According to rev-vdW-DF2 on r2SCAN+rVV10 geometries, one Sc atom on free-standing monolayer 1H-MoSe2 with one Se vacancy in the upper face (remark: not checked against measurements) has a crossing barrier from the upper face to the lower face, with the landed adatom as initial state of 3.76 eV and a permeation barrier through the sheet from the lower side, relative to the adsorption site where the atom lands of 1.05 eV.
At the r²SCAN level, an O atom (bonded to 3 In; 3.36 Å from the defect) at an O vacancy holding two H (charge +2; as one H on metal and a hydroxyl; the missing O was bonded to 1 In and 3 Zn; nearest metals Zn at 1.9 Å, In at 1.9 Å, Zn at 2.0 Å, Zn at 3.1 Å and Zn at 3.2 Å) in reduced-density amorphous InGaZnO4 (ρ = 4.75 g cm⁻³) (remark: not checked against measurements; a learned potential made the glass; without the cell's charged background, about 0.2 eV higher per unit of positive charge; with the core hole its sign may differ) shows an initial-state ΔBE(O 1s) vs. the O mean in the defect-free film of 0.02 eV and an initial-state chemical shift of the O 1s XPS binding energy from the same atom's defect-free value of 0.19 eV.
At the CCSD(T)//ωB97X-D3(BJ) level, gaseous BMeF2 (name: difluoro(methyl)borane) shows an ionization energy without geometry relaxation of 13.29 eV.
At the ωB97X-D3(BJ) level, the gas-phase ligand exchange CuCl + AlI3 → CuI + AlClI2 shows a molar reaction entropy Δ_rS at T = 298 K and p = 1 bar of 11.3 J/(mol K) and a ZPE contribution to the enthalpy of reaction of 0.8 kJ mol⁻¹.
At the HSE06 on r2SCAN geometries level, H_N at an a-type edge threading dislocation in gallium mononitride (P63mc) (Burgers vector 1/3⟨11-20⟩, line along [0001], glide plane (1-100), core structure: 5/7 ring, one defect per 10.4 Å of line) (remark: the same calculation in r2SCAN missed its lab check in Si) shows a binding energy to the dislocation, positive if they attract, Fermi level 51% of the way up the gap, charge 0 at the core and +2 in the bulk of 4.33 eV and a dislocation binding energy of the defect with charge 0, positive if attractive of 5.62 eV.
At the rev-vdW-DF2 level, antimony substituting for a single nickel atom 0.7 Å beneath the nickel-terminated (100) surface of delta-Ni2Si (indexed with b < a < c, Sb off-site after relaxation) (remark: this method missed its lab check on pure metals; the clean slab may be magnetic) shows an incorporation energy of Sb in place of Ni (Sb supplied by gaseous SbH3 minus 3/2 H2, removed atom added to the ferromagnetic Ni crystal) of -1.52 eV.
At the transition-state theory on rev-vdW-DF2//r2SCAN+rVV10 level, the reaction O-H* + Ru(EtCp)2 → O-Ru(EtCp)* + EtCpH (Ru(EtCp)2 = bis(ethylcyclopentadienyl)ruthenium) at a full inhibitor layer of 1,3-dimethylimidazol-2-ylidene (bound by IMe + H* → C5H9N2*; 0.7 per nm²) on SiOCH model surface of methylated a-SiO2 (2.8 Si-CH3/nm², 1.4 OH/nm²) (1.45 nm² supercell, gas pressure 10 Pa) (remark: not checked against measurements; one patch of a glass that a learned potential made; the slab may have a lower form; with estimated vibrations) shows a common logarithm of the net per-site reaction rate in s⁻¹ at 150 °C, competition from other reactions ignored of -19.5, a common logarithm of the net per-site reaction rate in s⁻¹ at 250 °C, competition from other reactions ignored of -15.1 and a common logarithm of the net per-site reaction rate in s⁻¹ at 350 °C, competition from other reactions ignored of -12.5.
According to r2SCAN-D4/SMD//B3LYP-D4, the hydrolysis of the Si–Cl bond of SiH3-Cl in water (neat H₂O, associative path, 3 added explicit H₂O) (remark: this method missed its lab check) has a largest free energy barrier at 25 °C measured from the reactants or any preceding minimum of 20.2 kJ mol⁻¹ and a log10 of the Eyring rate constant per bond (s⁻¹) in pure water at 25 °C of 9.3.
At the PBEsol + dilute-defect thermodynamics level, a Zr_i center in ZrAl (Cmcm) (with one Al atom displaced off-site) (remark: not checked against measurements; may depend on the cell's size) shows an E_f,eff (low T, stoichiometric composition) of 3.38 eV.
At the rev-vdW-DF2 level, the surface dissociation step CH3OH* + * → CH2OH* + H* on Al/Rh-terminated RhAl(110) shows a C-H bond length in the transition state (breaking bond) of 1.57 Å, a transition-state imaginary-mode wavenumber with immobile slab atoms, sign dropped of 938 1/cm, a Bader charge on the adsorbate in the transition state (net) of -0.27 e and a ΔZPE‡ (forward) of -0.16 eV.
According to r2SCAN+rVV10, a vacancy of Mo in free-standing monolayer MoS2 (2H) under 2% biaxial compression (remark: such values missed their lab check) has a (+/0) defect level above the top of the valence band of 0.02 eV, a (+/0) defect level below the bottom of the conduction band of 2.00 eV, a vacuum-referenced (+1/0) charge transition level of -6.08 eV, a (0/−) defect level above the top of the valence band of 1.16 eV, a (0/−) defect level below the bottom of the conduction band of 0.87 eV and a vacuum-referenced (0/-1) charge transition level of -4.95 eV.
According to transition-state theory on optB88-vdW//r2SCAN+rVV10, the reaction Si-H* + MoCp2H2 → Si-MoH2(C5H5)* + CpH (MoCp2H2 = bis(cyclopentadienyl)dihydridomolybdenum) on H-terminated Si(100)-(2×1), one H per surface dimer atom (1.18 nm² supercell, gas pressure 10 Pa) (remark: r2SCAN+rVV10 missed its lab check on sticking probabilities; a higher saddle may lie on the way; a lower path may exist; an upper limit; with estimated vibrations) has a common logarithm of the net per-site reaction rate in s⁻¹ at 150 °C, competition from other reactions ignored of -10.9, a common logarithm of the net per-site reaction rate in s⁻¹ at 250 °C, competition from other reactions ignored of -8.9, a common logarithm of the net per-site reaction rate in s⁻¹ at 350 °C, competition from other reactions ignored of -7.5 and a common logarithm of the net per-site reaction rate in s⁻¹ at 450 °C, competition from other reactions ignored of -6.5.
According to HSE06 on r2SCAN geometries, an O atom (bonded to 3 In at 2.02 to 2.10 Å) in amorphous multicomponent oxide with In, Ga and Zn cations in a mole ratio of 5:1:3 (melt-quench model no. 2, without defects) (remark: such values missed their lab check; a learned potential made the glass) has a ¹⁷O quadrupolar coupling constant C_Q of 5.40 MHz.
At the r²SCAN level, cleavage along the (100) plane of gold (Fm-3m) (cleaved between atomic layers spaced 2.06 Å apart) shows a cohesive stress at a rigid separation of 1.05 Å of 10.8 GPa, a cohesive stress at a rigid separation of 1.4 Å of 7.41 GPa, a cohesive stress at a rigid separation of 1.9 Å of 4.03 GPa, a cohesive stress at a rigid separation of 2.6 Å of 1.61 GPa and a cohesive stress at a rigid separation of 3.6 Å of 0.34 GPa.
According to DFT-LDA, a 0°-aligned BN/BN bilayer (bottom layer Ab, top layer Bc) (vertical pressure P_z = 4 GPa, site labels in bottom-up order, uppercase anions) (remark: not checked against measurements) has a calculated E_g of 4.2 eV.
According to optB88-vdW//rev-vdW-DF2, F adatom on Mo(110) precovered with 23.2 B atoms per nm² (surface cell area 1.12 nm²) (remark: the same calculation in rev-vdW-DF2 missed its lab check on clean surfaces) has an energy of adsorption (negative = exothermic) of -5.02 eV and a ΔΔE_ads vs. clean surface (positive = weaker binding) of 0.15 eV.
According to PBEsol ΔSCF on r2SCAN geometries, N on O's site next to a vacancy of O in monoclinic HfO2 (P21/c) (charge +3, on the O site with 3 Hf at 2.04 to 2.14 Å, atom: Hf with 5 O at 2.06 to 2.16 Å and 1 N at 2.15 Å, 2.2 Å from the defect) (remark: such values missed their lab check, which had only other elements; the frozen core may make Hf's shifts 10 to 20% too large) has a binding-energy shift of the Hf 4f photoemission peak from its position in the defect-free material of 0.47 eV.
According to ωB97M-V//ωB97X-D3(BJ), the gas-phase ion-pair formation e⁻ + Ga(allyl)2 → Ga(allyl)⁺ + allyl⁻ + e⁻ (remark: not checked against measurements) has a thermochemical onset at 0 K of 7.32 eV.
At the LC-ωPBE-D3(BJ)/SMD//B3LYP-D4 level, the aqueous oxidation of the Si-Si bond of Si(OH)F-Si on an edge of a ten-atom cage cut from silicon and capped with H, as on a (100) face (a cluster model of silicon) by H2O2 (3 further explicit waters, etchant at 1 mol/L, multistep oxidation) (remark: this method missed its lab check; in ωB97M-V/SMD it lies below a neighboring minimum, so is no barrier from that side) shows a G(TS1) − G(separated reactants) for Si–O bond formation with H transfer at 25 °C of 43.3 kJ mol⁻¹.
According to HSE06+rVV10 on r2SCAN+rVV10 geometries, one Bi atom on substrate-free monolayer 1H-WS2 with one vacant W site (as-landed position, N_sheet = 80 with PBC) has a highest occupied molecular orbital (HOMO) energy with respect to the vacuum on the atom's side of the sheet of -5.25 eV and a LUMO energy relative to the vacuum level on the atom's side of -4.31 eV.
At the ωB97M-V/SMD//B3LYP-D4 level, Si–N bond cleavage in SiH(NH2)2-NHSiH3 (a cluster model of H-rich nitride or polysilazane) by HF2⁻ in aqueous solution (3 additional explicit water molecules, 1 M etchant, associative mechanism) (remark: this method missed its lab check) shows a relative Gibbs energy of the pre-reactive complex (25 °C, separated reactants as zero) of 23.9 kJ mol⁻¹, a ΔG of TS1 for Si-F bond formation at 25 °C with respect to the separate reactants of 35.1 kJ mol⁻¹, a free energy of intermediate 1 (adduct) at 25 °C with respect to the separated reactants of -38.3 kJ mol⁻¹, a Gibbs free energy of TS2 (Si–F bond formation) relative to the separated reactants at 25 °C of 27.3 kJ mol⁻¹, a Gibbs free energy of the second intermediate (adduct) relative to the separated reactants at 25 °C of 0.7 kJ mol⁻¹ and a ΔG(separated reactants → H-transfer TS3) at 25 °C of 21.2 kJ mol⁻¹.
According to scalar-relativistic ωB97M-V, the cesium–tungsten neutral-atom pair in isolation (lowest potential curve found, separated-atom asymptote set to zero) (remark: not checked against measurements) has an E_int at R = 0.9 Å of 503.4 eV, an E_int at R = 1 Å of 323.0 eV and an E_int at R = 1.1 Å of 210.7 eV.
According to DD-r2SCAN, a Ge_N center in beta-trisilicon tetranitride (P63/m) (N sublattice position coordinated by 3 Si atoms, mean separation 1.74 Å, total spin magnetization 1 μB (charge state 0), 0 μB (charge state -1), metastable state of the 0 defect) (remark: one charge is never the lowest (negative U); it has rearranged away from the named sites; such values missed their lab check) has a vertical PL energy, conduction band electron captured by the defect at q = 0 of 2.45 eV, a Franck-Condon photoionization energy for electron release from charge -1 of 4.96 eV, a vertical emission energy for radiative hole capture at charge state -1 of 1.99 eV and a vertical optical ionization energy, hole to the valence band, initial charge state 0 of 4.50 eV.
According to rev-vdW-DF2, CH3CH2CH3 adsorbed on Ru(0001) has an adsorption zero-point energy difference, adsorbed minus free state of -0.03 eV, a Bader charge on the adsorbate (net) of -0.01 e, a ΔΦ upon adsorption (1 adsorbate per 1.02 nm²) of -0.51 eV and a highest adsorbate normal-mode frequency (harmonic approximation) of 2997 1/cm.